| Compound | Symmetry | Case | Functional | Remark | Result |
|---|---|---|---|---|---|
| Ta$_{2}$N | P$\bar{3}$m1 | freestanding 1.96-nm-thick (0001)-oriented thin film, slab of 12 atomic planes cleaved to leave Ta 1.26 Å above the underlying N plane on each face, conduction along [1$\bar{1}$00] at 300 K | DFT (r2SCAN) | not checked against measurements | conductance per unit width in the ballistic limit (Fermi energy shifted by -0.2 eV) 12.8 G₀/nm; conductance per unit width in the ballistic limit (Fermi energy shifted by -0.1 eV) 14.1 G₀/nm; conductance per unit width in the ballistic limit (Fermi energy shifted by +0.1 eV) 14.4 G₀/nm; conductance per unit width in the ballistic limit (Fermi energy shifted by +0.2 eV) 14.7 G₀/nm |
| sixth intermediate in the aqueous oxidation of the Ge-Si bond of Ge(OH)3-SiH3 (a cluster model of SiGe) by peracetic acid with HF | - | 3 further explicit waters, etchant at 1 mol/L, its parts already together, multistep oxidation; at this point: with the bond broken and nothing in its place | B3LYP-D4/C-PCM | - | Ge–Si_LG distance (LG: leaving group) 6.320 Å |
| reaction Co(acac)2* → Co(acac)* + acac* on Si-terminated CoSi2(111) precovered with 8.1 H per nm² | - | 1.49 nm² cell, acac: acetylacetonate | rev-vdW-DF2 | the layer has a lower arrangement that the search missed; DFT didn't follow the whole path | TS Co···O distance (bond cleavage) 2.31 Å; rigid-slab imaginary frequency at the first-order saddle point, given as a positive number 116 cm-1; Bader charge on the adsorbate in the transition state (net) -2.22 e; ZPE(TS) − ZPE(reactant state) -0.06 eV |
| Ta$_{3}$N$_{5}$ | Cmcm | Li-for-Ta substitution (LiTa), Wyckoff position 4c, coordinated by 6 N at an average distance of 2.08 Å | r²SCAN with HSE06 band edges | a charge may not be stable; a further charge may be stable | lowest stable defect charge state -4 e |
| hydrogen-covered AlN(000$\bar{1}$) | - | reaction GaCH3(g) + H* → GaH(CH3)* (insertion in a surface bond) at a surface N atom, H adatoms at 0.75 per surface atom, 1.00 nm² cell | ωB97M-V//r²SCAN+rVV10 | not checked against measurements | forward reaction barrier from the adsorbed state 1.36 eV; TS energy vs. separated reactants 0.19 eV; E$_{a}$,rev 1.60 eV |
| α-Al$_{2}$O$_{3}$ | R$\bar{3}$c | vacancy–Y defect pair (VO–YAl), N↑ − N↓ equivalent to 0 μB at q = 0 and 1 μB at q = -1 | HISS | such values missed their lab check | vertical emission energy for radiative capture of an electron by the defect in charge state 0 0.44 eV; vertical photoionisation energy for electron release from charge state -1 3.11 eV; vertical emission energy for recombination of a valence band hole with the defect in charge state -1 6.34 eV; vertical optical ionization energy, hole to the valence band, initial charge state 0 9.00 eV |
| V_N near the Al$_{0.25}$Ga$_{0.75}$N/GaN(0001) interface, with the Al$_{0.25}$Ga$_{0.75}$N pseudomorphic | - | 6.0 Å into the Al0.25Ga0.75N from interface 1, the Ga face, (0001), of GaN against Al0.25Ga0.75N, total charge +1, reaction: the N vacancy + H2 → 2 H on its cations | HISS | one path at one site in one model; the H2 is bound to the site; not checked against measurements | energy barrier from the initial state to the transition state 0.20 eV; E$_{a}$,rev 2.08 eV; energy of the final state relative to the initial state -1.88 eV |
| aqueous [Sb(C2O4)(OH)4]⁻ | - | octahedral, singlet, ligand bound by 2 carboxyl O; ligand, in any protonation state: oxalate | B3LYP-D4/C-PCM with no outer waters | - | r(Sb–O_carboxyl) 2.110 Å; minimum antimony–oxygen bond length to an OH ligand 1.981 Å; greatest antimony–oxygen distance to coordinated OH⁻ 1.988 Å |
| oxygen vacancy in amorphous mixed In–Hf oxide, metal ratio In:Hf = 5:1 | - | avg. over sites | hybrid DFT (HSE06) | a learned potential made the glass; not checked against measurements | E$_{m}$,min for one vacancy hop, q = +2 0.52 eV |
| amorphous Ga-Zn oxide (Ga:Zn = 1:5) | - | Ga atom (bonded to 4 O; to 5 O without the defect; 2.42 Å from the defect) at an O vacancy (charge 0; the missing O was bonded to 1 Ga and 2 Zn; nearest metals Zn at 1.6 Å, Zn at 1.6 Å, Ga at 2.4 Å, Zn at 2.7 Å and Zn at 2.8 Å) | LAK on r²SCAN geometries | such values missed their lab check; a learned potential made the glass | ⁷¹Ga NMR quadrupolar coupling parameter C_Q 21.5 MHz |
| a-In-Ga-O (cation ratio In:Ga = 3:1) | - | In atom (with a share of the trapped electrons; neighbours O at 2.06, 2.13, 2.23 and 2.27 Å; nearest metal In at 2.71 Å; 2.03 Å from the defect) at an O vacancy with one H 3.7 Å away (charge -1; as H on metal; the missing O was bonded to 2 In and 1 Ga; the metals nearest to the vacant site are In at 2.0 Å, In at 2.0 Å, In at 3.4 Å, In at 3.4 Å and In at 3.5 Å) | r²SCAN ΔSCF | not checked against measurements; a learned potential made the glass; metals trap two of the electrons, and in HSE06 such forms are almost never as stable as charge +1; without the cell's charged background, about 0.2 eV higher per unit of positive charge | In 3d core-level binding energy shift relative to the In average in the defect-free film -0.25 eV |
| c-BAs | - | C–As defect pair (CAs–AsB), charge -1, atom: B with 1 C at 1.63 Å and 3 As at 2.07 to 2.19 Å, 1.6 Å from the defect | PBEsol ΔSCF on r²SCAN geometries | such values missed their lab check, which had only other elements; one k-point can split like atoms by about 0.3 eV | E$_{B}$(B 1s) − E$_{B}$(B 1s, perfect crystal) -0.29 eV |
| hydroxylated wz-ZnO(0001) (5.6 μ-OH nm⁻²) | - | surface Zn atom (bonded to 3 O, and to P of the adsorbate; 1.4 Å below the adsorbate-free surface's top heavy atom) beside intact adsorbed PH3, surface concentration Γ = 0.92 nm⁻² | HSE06 ΔSCF on r²SCAN+rVV10 geometries | its lab check passed, but had no case like this; the slab has an unscreened polarization field; the slab's own field lowers the top's lines by roughly 0.2 eV against the substrate's; a bond of the surface opens | Zn 2p3/2 chemical shift referenced to the substrate's own Zn 2p3/2 line 0.50 eV |
| Pca2₁ Hf$_{0.75}$Zr$_{0.25}$O$_{2}$ with 3.12% Mg on cation sites, compensated by vacancies on 1.56% of O sites | - | at zero stress, single quasirandom Hf$_{23}$Zr$_{8}$MgO$_{63}$ supercell without domain walls, tensor axes: 1 long axis, 3 along P (P = 0 in fluorite) | hybrid DFT (HSE06) | not checked against measurements | piezoelectric stress coefficient e$_{33}$ -1.19 C/m²; piezoelectric stress coefficient e$_{31}$ -1.75 C/m²; piezoelectric stress coefficient e$_{32}$ -1.46 C/m²; piezoelectric stress coefficient e$_{15}$ -0.30 C/m²; piezoelectric stress coefficient e$_{24}$ 0.54 C/m² |
| Si | - | Si–Sb defect pair (Si$_{i}$–Sb$_{Si}$), overall spin moment 0 μB when the defect charge is +1, 1 μB when it is 0, metastable arrangement when it is +1 | HISS | it has rearranged away from the named sites; such values missed their lab check | Franck–Condon energy E$_{FC}$ in final charge state +1, from the ground-state geometry of initial charge state 0 0.04 eV; Huang–Rhys factor on the q = +1 potential energy surface, starting from the q = 0 structure 2.9; accepting-mode phonon energy ħΩ for charge state +1, along the +1/0 configuration coordinate 14 meV; Franck–Condon energy E$_{FC}$ in final charge state 0, from the ground-state geometry of initial charge state +1 0.05 eV; Huang–Rhys factor on the q = 0 potential energy surface, starting from the q = +1 structure 3.1; accepting-mode phonon energy ħΩ for charge state 0, along the +1/0 configuration coordinate 15 meV |
| Si dangling bond with one back bond each to Ge, O and Si near the SiO$_{2}$/Si$_{0.5}$Ge$_{0.5}$(001) interface (Si$_{0.5}$Ge$_{0.5}$ strained to Si) | - | 0.7 Å into the Si0.5Ge0.5 from interface 2, total charge 0, reaction: Si• + HF → Si-F + H | hybrid DFT (HSE06) | one path at one site in one model; the released atom ends up bonded, not free; an end point may not be fully relaxed; the climb out of an intermediate well exceeds this barrier; more than one step, with one saddle converged; the path dips below its start; not checked against measurements | energy barrier from the initial state to the transition state 0.28 eV |
| SiO2 on relaxed Si0.75Ge0.25(001) | - | O atom (bonded to 2 Si at 1.61 to 1.69 Å with an angle of 116°; 3.0 Å from the defect's centre; 0.4 Å into the amorphous SiO2 from the interface) at a Ge dangling bond (backed by two Si and one Ge) (charge -1; 1.0 Å into the Si0.75Ge0.25 from the interface) in a stack | r²SCAN ΔSCF on HSE06 geometries | atoms' shifts narrowly missed their lab check; one small model of the interface; the alloy is an ordered stand-in | XPS binding-energy shift of O 1s from the same atom's defect-free value -0.59 eV |
| O transfer to the surface (MoOCl$_{4}$* → MoCl$_{4}$* + O*) on the Si-terminated (112) slab of tetragonal MoSi$_{2}$ with a preadsorbed I layer of 5.6 atoms nm⁻² | - | lateral cell area: 1.24 nm² | harmonic transition-state theory on RPBE//rev-vdW-DF2 | the barrier may be too high, as the path starts above the reactants' lowest state; the surface itself rearranges; the layer rearranges into a higher form than its reference, and a lower one may exist; the search may have missed a lower arrangement of the layer; any barrier to entering the layer is left out; may be too fast, as any rise to the separated fragments isn't counted | log10 γ (reaction probability per gas-phase collision with the surface, no blocking by the layer, 300 °C) -32.5 |
| Ba_Al substitutional defect at the 180° DW on (11$\bar{2}$0) in wz-AlN | - | armchair-type inversion boundary, defect charge -1, wall area per defect 107 Å² | HSE06 on r²SCAN+rVV10 geometries | not checked against measurements; uncorrected for its images' field, which can attract the wall | magnitude of the defect energy difference between the two domains 0.000 eV |
| homogeneous gas reaction in which Pt(CH$_{3}$)$_{2}$(CO)$_{2}$ oxidatively adds CH$_{4}$ to afford PtH(CH$_{3}$)$_{3}$(CO)$_{2}$ | - | - | PBE0-D3(BJ)//ωB97X-D3(BJ) | the same calculation in ωB97M-V missed its lab check on activation energies | singlet TS enthalpy relative to isolated reactants (T = 298 K) 225.3 kJ mol⁻¹ |
| ligand-exchange pathway from MoF$_{5}$ + BCl$_{3}$ to MoClF$_{4}$ + BCl$_{2}$F in the gas phase | - | - | ωB97X-D3(BJ) | - | length of the newly formed Mo–Cl bond in the first product 2.21 Å; Mayer bond index for the Mo-Cl bond formed in the first product 1.17; q$_{Hirshfeld}$(Mo) in product 1 0.98 e; length of the newly formed B–F bond in the second product 1.32 Å; Mayer bond order of the new B-F bond in the second product 1.27; Hirshfeld charge on B in the second product 0.25 e |
| Rh(acac)3 adsorbed on O-precovered Rh(211) (5.6 O/nm²) | - | 1.78 nm² cell, acac: acetylacetonate | optB88-vdW//rev-vdW-DF2 | the same calculation in rev-vdW-DF2 missed its lab check on clean surfaces | adsorption energy, with more negative values meaning stronger binding -1.83 eV; ΔE$_{ads}$ relative to the clean surface (positive = weaker adsorption) 1.15 eV |
| SiC | P63mc | recoiling C atom, 4H polytype, on one of the polytype's inequivalent sites, bonded to 4 Si, 192-atom cell at 0 K, kicked about 3° off [000-1], 3° from pointing at a bonded neighbour, on a line that passes 0.1 Å from the Si atom 1.9 Å ahead, one trajectory after a recoil of 97.2 eV | DFT (r2SCAN) | not checked against measurements | trajectory maximum of E$_{pot}$ − E$_{pot}$(perfect crystal) 71.26 eV |
| α-cristobalite SiO2(101) with 4.9 single silanols per nm² | - | band of the Si-O stretch of OH bonded to Si (mixed with the bend of OH bonded to Si; motion of the slab's own bonds; 5 modes per cell) at the reacting site before the step O-SiMe3* + HfCl4 → O-HfCl3* + SiMe3Cl (earlier: SiMe3(NMe2) binds at O-H and loses NMe2 as HNMe2), 1.6 nm² cell | DFT-PBEsol | such values missed their lab check in r2SCAN+rVV10 | intensity-weighted band center in the harmonic approximation 903 cm-1 |
| reaction SiH$_{2}$I$_{2}$* → SiHI$_{2}$* + H* on Ni/Si-terminated NiSi(111) precovered with 1.9 (EtCp) per nm² | - | lateral cell area: 1.54 nm² | harmonic transition-state theory on r²SCAN+rVV10//rev-vdW-DF2 | the same calculation in rev-vdW-DF2 missed its lab check on clean surfaces' barriers; the saddle has no imaginary mode on a rigid slab | log10 k$_{fwd}$ (s⁻¹) at 200 °C 12.0; log10 k$_{fwd}$ (s⁻¹) at 300 °C 12.0; log10 k$_{fwd}$ (s⁻¹) at 400 °C 12.0; log₁₀(k_−1/s⁻¹), reverse step, per site with θ = 1 for each reacting adsorbate, T = 300 °C 2.4; log10 γ (reaction probability per gas-phase collision with the surface, no blocking by the layer, 300 °C) 0.0 |
| bond scission in SiH$_{3}$N(CH$_{3}$)$_{2}$* giving N(CH$_{3}$)$_{2}$* and SiH$_{3}$* on the Si-terminated (10$\bar{1}$2) facet of NbSi$_{2}$ bearing 13.7 Si adatoms per nm² | - | lateral cell area: 1.53 nm² | r²SCAN+rVV10//rev-vdW-DF2 | not checked against measurements; the surface itself rearranges; the layer rearranges into a higher form than its reference, and a lower one may exist; the layer has a lower arrangement that the search missed | ΔE$_{r}$ (each adsorbed species calculated separately) -0.57 eV |
| the aqueous cleavage of the Si-N bond of Si(NHSiH3)(NH2)2-NHSiH3 (a cluster model of silicon nitride) by OH⁻ with N(CH3)4⁺ | - | 3 further explicit waters, etchant at 1 mol/L, its parts already together, associative path | ωB97M-V/C-PCM//B3LYP-D4 | this method missed its lab check; in ωB97M-V/SMD it lies below a neighboring minimum, so is no barrier from that side | TS3 free energy vs. free reactants (Si-N bond rupture, 25 °C) 43.0 kJ mol⁻¹ |
| gas-phase ion-pair formation e⁻ + GaMe2Ph → GaMe2⁺ + Ph⁻ + e⁻ | - | - | CCSD(T)//ωB97X-D3(BJ) | not checked against measurements | thermochemical onset at 0 K 8.68 eV |
| bare rutile TiO2(110) | - | etch step *TiF + HF(g) → *TiF-F + H (on 1 O) (HF splitting its H-F bond; once the site has reacted with 1 HF), 1.15 nm² cell | ωB97M-V//r²SCAN+rVV10 | not checked against measurements; sensitive to the slab's thickness | adsorption energy before reaction (negative if bound) -0.84 eV; ΔE$_{rxn}$ (separated reactants → product) -0.23 eV |
| the reactant complex of the gas-phase protolysis Al(CH3CH(CH3)O)(CH3)2 + CH3C(O)OH → Al(CH3CH(CH3)O)(CH3C(O)O)(CH3) + CH4 | - | singlet | r²SCAN-D4//ωB97X-D3(BJ) | not checked against measurements | relative enthalpy at 298 K (vs. separated reactants) -91.1 kJ mol⁻¹ |
| rhombohedral LaAlO$_{3}$ | - | Sr-for-La substitution (SrLa), ground-state structure at each charge state q | hybrid DFT (HSE06) | rough, as the host's stress is far from linear; the supercell may bias an open shell's anisotropy; not checked against measurements | ΔE$_{f}$ (q = 0) at a hydrostatic volume change ΔV/V$_{0}$ = -1.5% 10 meV; ΔE$_{f}$ (q = 0) at a hydrostatic volume change ΔV/V$_{0}$ = +1.5% -14 meV; strain-induced shift in formation energy under +2% in-plane biaxial strain on (001), charge state q = 0 -80 meV; ΔE$_{form}$ (-1% strain, uniaxial stress ∥ [100], q = 0, most stable orientation) 5 meV; ΔE$_{form}$ (+1% strain, uniaxial stress ∥ [100], q = 0, most stable orientation) -18 meV |
| a-In-Ga-O (cation ratio In:Ga = 1:2) | - | Ga atom (bonded to 4 O and 1 H; to 5 O without the defect; 1.72 Å from the defect) at an O vacancy with one H 3.6 Å away (charge -1; as H on metal; the missing O was bonded to 1 In and 2 Ga; the metals nearest to the vacant site are In at 1.5 Å, Ga at 1.7 Å, In at 2.5 Å, Ga at 3.0 Å and Ga at 3.3 Å) | DFT (r2SCAN) | not checked against measurements; a learned potential made the glass; metals trap two of the electrons, and in HSE06 such forms are almost never as stable as charge +1; without the cell's charged background, about 0.2 eV higher per unit of positive charge; with the core hole its sign may differ | initial-state Ga 1s binding energy relative to the average for gallium in the defect-free film 0.06 eV; initial-state ΔBE(Ga 1s) vs. the same atom without the defect 0.41 eV |